| Compound | Space group | Functional | Result |
|---|---|---|---|
| RbFePaO4 | Imma, no. 74 | r2SCAN+U | hole mass (along b) 12 m_e |
| Ag(NH3)CN | Pbcm, no. 57 | r2SCAN+rVV10 | elastic constant (C44) 4.5 GPa; elastic constant (C55) 11.7 GPa; elastic constant (C66) 4.2 GPa |
| Ba2AlPuS5 | Cmc21 | r2SCAN+rVV10 | mean Bader basin volume (Ba) 26.0 Å³; mean Bader basin volume (Al) 5.6 Å³; mean Bader basin volume (Pu) 20.5 Å³; mean Bader basin volume (S) 32.0 Å³ |
| BaBiAlS4 | P21/m | r2SCAN+rVV10 | distance to the next valence band 0.13 eV |
| IrBi2 | P2_1/c, no. 14 | r2SCAN+rVV10 | sunlight absorbed by an opaque piece 45 %; daylight through a 10 nm film 16 %; width of hyperbolic range 0.00 eV; mean interband ε2 from 800 to 2500 nm 28 |
| RbLi3Se2 | C2/m, no. 12 | DFT-r2SCAN | energy of formation -1.4 eV per atom |
| NaLi3MnN3 | R-3, no. 148 | DFT-r2SCAN | states at the Fermi level per eV per atom of its element (Mn 3d) 1.10; states at the Fermi level per eV per atom of its element (N 2p) 0.42 |
| Ag2TcF6 | P4_2/mnm, no. 136 | DFT-r2SCAN | nearest neighbours (Tc–F) 1.94 Å; nearest neighbours (Ag–F) 2.39 Å |